Computed values

compound  symmetry  functional  result
In4 Sc4 Y5  I4/m  DFT (r2SCAN)  abs(CQ) for In 88.1 MHz; highest nuclear quadrupole resonance frequency of indium 14.3 MHz
manganese(II) tetrafluoroborate  C2/m  r2SCAN+U+rVV10  abs(CQ) for B 0.600 MHz; highest nuclear quadrupole resonance frequency of boron 0.302 MHz
BaPd2AsP  I4/mmm  DFT (r2SCAN)  abs(CQ) for As 94.6 MHz; highest nuclear quadrupole resonance frequency of arsenic 47.3 MHz; Vzz at the P nucleus -6.42 ×10²¹ V/m²; ηQ(P) 0.00
HfZr2Rh  Cmcm  DFT (r2SCAN)  abs(CQ) for Zr 20.3 MHz; highest nuclear quadrupole resonance frequency of zirconium 5.47 MHz; Vzz at the Rh nucleus 11.6 ×10²¹ V/m²; ηQ(Rh) 0.26
Ge2 Mg1 Ni1 Sr1  I-4m2  DFT (r2SCAN)  abs(CQ) for Mg 0.946 MHz; highest nuclear quadrupole resonance frequency of magnesium 0.284 MHz; Vzz at the Ni nucleus 1.69 ×10²¹ V/m²; ηQ(Ni) 0.00; abs(CQ) for Ni 6.63 MHz; highest nuclear quadrupole resonance frequency of nickel 3.31 MHz
V3CoRu2  P4/mmm  DFT (r2SCAN)  abs(CQ) for Ru 8.38 MHz; highest nuclear quadrupole resonance frequency of ruthenium 2.51 MHz
Ga1 Na1 O5 U1  C2/c  DFT (r2SCAN)  abs(CQ) for Ga 10.2 MHz; highest nuclear quadrupole resonance frequency of gallium 5.69 MHz; Vzz at the U nucleus -8.19 ×10²¹ V/m²; ηQ(U) 0.84
Ge3 Lu5 O1  P63/mcm  DFT (r2SCAN)  abs(CQ) for O 0.566 MHz; highest nuclear quadrupole resonance frequency of oxygen 0.170 MHz
Li2NiCl5  Cmcm  r2SCAN+U+rVV10  abs(CQ) for Ni 7.18 MHz; highest nuclear quadrupole resonance frequency of nickel 3.59 MHz
Mn3 Nb2 Zr1  P4/mmm  DFT (r2SCAN)  abs(CQ) for Nb 22.5 MHz; highest nuclear quadrupole resonance frequency of niobium 3.75 MHz
Co1 Mg30 O32 V1  P4/mmm  r2SCAN+U  abs(CQ) for V 0.058 MHz; highest nuclear quadrupole resonance frequency of vanadium 0.012 MHz
O12 Sr3 Ta4  Im-3  DFT (r2SCAN)  abs(CQ) for Ta 775 MHz; highest nuclear quadrupole resonance frequency of tantalum 166 MHz; Vzz at the O nucleus -1.20 ×10²¹ V/m²; ηQ(O) 0.73; abs(CQ) for O 0.742 MHz; highest nuclear quadrupole resonance frequency of oxygen 0.205 MHz
Br4 O1 Rb1 U1  C2/m  r2SCAN+rVV10  abs(CQ) for O 1.49 MHz; highest nuclear quadrupole resonance frequency of oxygen 0.445 MHz
rubidium hydrogen selenate  P212121  DFT (r2SCAN)  abs(CQ) for H 0.158 MHz; highest nuclear quadrupole resonance frequency of hydrogen 0.125 MHz; Vzz at the Se nucleus 10.2 ×10²¹ V/m²; ηQ(Se) 0.35
La6 N1 Ni2  P21/c  DFT (r2SCAN)  abs(CQ) for N 0.371 MHz; highest nuclear quadrupole resonance frequency of nitrogen 0.323 MHz
La2NiPd4As3  P-4m2  DFT (r2SCAN)  abs(CQ) for Ni 9.07 MHz; highest nuclear quadrupole resonance frequency of nickel 4.53 MHz